{"compound": "K2Na4PI3", "space_group": "P-3m1", "method": "r2SCAN", "enthalpy of formation [eV per atom]": -1.15}
{"compound": "Bi₂Si₂O₅", "space_group": "C2", "system": "spin-restricted", "method": "r²SCAN+U+rVV10", "enthalpy of formation [eV per atom]": -2.13}
{"compound": "arsenic monoxide", "space_group": "P2₁/c", "method": "r²SCAN+rVV10", "enthalpy of formation [eV per atom]": -0.87}
{"compound": "MgHfAl", "space_group": "Cmcm", "method": "r2SCAN", "enthalpy of formation [eV per atom]": -0.29}
{"compound": "LuFe₂CrO₆", "space_group": "P1", "method": "r²SCAN+U", "enthalpy of formation [eV per atom]": -2.41}
{"compound": "Pd3S2", "space_group": "R32", "method": "r2SCAN", "enthalpy of formation [eV per atom]": -0.28}
{"compound": "AlGe3MoN5", "space_group": "P1", "method": "r2SCAN", "enthalpy of formation [eV per atom]": -0.52}
{"compound": "Cu₂RuTe₃", "space_group": "Pm", "method": "r²SCAN+rVV10", "enthalpy of formation [eV per atom]": -0.17}
{"compound": "Mn₂WO₆", "space_group": "Cm", "method": "r²SCAN+U", "enthalpy of formation [eV per atom]": -1.92}
{"compound": "MgNiAl₅", "space_group": "P4/mmm", "method": "r2SCAN", "enthalpy of formation [eV per atom]": -0.20}
{"compound": "IrCu₂Ag", "space_group": "P4/nmm", "method": "r2SCAN", "enthalpy of formation [eV per atom]": 0.03}
{"compound": "Li₆Ni₃Fe₅CrO₁₅", "space_group": "P1̄", "method": "r²SCAN+U", "enthalpy of formation [eV per atom]": -1.85}